Simulation summary

BeZn$_3$Se$_4$ [P$\bar{4}$3m, #215], +3% strain applied along the [001] axis by PBEsol → average electron effective mass 0.13 m0
Tl$_2$TaSBr$_5$ [I4mm, #107] by r2SCAN → average electron effective mass 1.10 m0
Mg$_2$HgZnTe$_4$ [Pm, #6] by HSE06 → average electron effective mass 0.11 m0
CaOF [C2/m, #12], biaxially strained by +1.2% in the (001) plane by HSE06 → average electron effective mass 0.96 m0
ZnCdSn$_4$O$_6$ [Pm, #6], at 2.5 GPa by r2SCAN → average electron effective mass 0.73 m0
CuBS$_2$ [P2$_1$, #4], -0.75% strain applied along the [001] axis by mBJ (remark: doubtful) → average electron effective mass 1.87 m0
RbCl [R3m, #160] by PBEsol → average electron effective mass 0.42 m0 [measured: RbCl (phase not stated): electron mass = 1.03 m_e (polaron mass, at 5 K or lower, cyclotron resonance)]
VNO2F6 [Cmmm] by r2SCAN-L (remark: doubtful) → average electron effective mass 7.01 m0
BaSnO$_3$ [P2$_1$/m, #11] by PBEsol → average electron effective mass 0.47 m0 [measured: BaSnO3 (cubic perovskite, Pm-3m): electron mass = 0.36 m_e (film, 7.6e+20 carriers per cm³, heavily n-type doped, nonparabolic band)]
C$_{10}$H$_{18}$Br$_2$N$_4$Te$_2$Sn [P$\bar{1}$, #2] by HSE06+D3(BJ) (remark: doubtful) → average electron effective mass 1.53 m0
Al$_2$B$_4$PAs$_5$ [Cm, #8] by r2SCAN → average electron effective mass 0.30 m0
SiGe11 [C222] by r2SCAN → average electron effective mass 0.12 m0